DFT results

At the DFT (PBEsol) level, the (10-11) surface of LaYO3 in P6/mmm (16.2 Å film) shows an E_vac − E_VBM of 3.96 eV.
At the TM level, the (110) surface of SnGe5 in Cmc21 (12.3 Å film, hydrogen-capped) shows an E_vac − E_VBM of 4.40 eV.
At the HISS level, a (1 0 1)-oriented Cu2ZrF8 surface in I422 (t_film = 9.4 Å) shows an E_vac − E_VBM of 11.47 eV.
According to DFT (LDA), a (1 1 0)-oriented half-Heusler TiRhSb surface in F-43m (t_film = 8.6 Å) has an E_vac − E_VBM of 4.53 eV.
According to hybrid DFT (HSE06), the (110) surface of MgZrN2 in I41/amd (11.0 Å film) has an E_vac − E_VBM of 4.40 eV.
At the hybrid DFT (HSE06) level, Sb_Te in a sheet of Mo2SSe2Te (doped with 25% antimony) (remark: doubtful) shows an E_vac − E_VBM of 5.63 eV.
At the r2SCAN+D3(BJ) level, a sheet of SnGeBi4Se8 in Cm (1 layer) (remark: doubtful) shows an E_vac − E_VBM of 5.79 eV.
At the DFT (LDA) level, a (010)-oriented slab of Ag2PdF4 (thickness ≈ 9 Å, indices referred to the ordered cell, Cl substituted for the outermost F) shows an E_vac − E_VBM of 6.07 eV.
According to DFT (LDA), a (0 1 0)-oriented Cu2HgSiSeTe3 surface in Cm (t_film = 8.5 Å) (remark: doubtful: the cells may differ in a second way, such as a distortion that only some of them made, so their differences needn't come from the stated change) has an E_vac − E_VBM of 5.35 eV.
At the rev-vdW-DF2 level, the (110) surface of Al2AsBi in I-42d (8.5 Å film) shows an E_vac − E_VBM of 4.95 eV.
According to hybrid DFT (HSE06), a (0 0 1)-oriented K2IrBr6 surface in C2/m (t_film = 5.9 Å) has an E_vac − E_VBM of 6.74 eV.
At the DFT (PBEsol) level, a (1 1 0)-oriented Cs4KAu5 surface in P4/mmm (t_film = 11.7 Å) shows an E_vac − E_VBM of 3.04 eV.
At the HSEsol level, a (10-10)-oriented PbAl2ZrO6 surface in P-3m1 (t_film = 6.0 Å) shows an E_vac − E_VBM of 5.96 eV.
According to HLE16, a (0 1 0)-oriented K2BeO2 surface in P2_1/c (t_film = 5.7 Å) has an E_vac − E_VBM of 3.38 eV.
At the DFT (r2SCAN) level, a (1 0 0)-oriented In3Ga2As3Sb2 surface in Imm2 (t_film = 4.3 Å) shows an E_vac − E_VBM of 4.91 eV.
According to DFT (r2SCAN), a (001)-oriented slab of Sr2Sn (t ≈ 10 Å, outermost Sr atoms replaced with Ca) has an E_vac − E_VBM of 2.89 eV.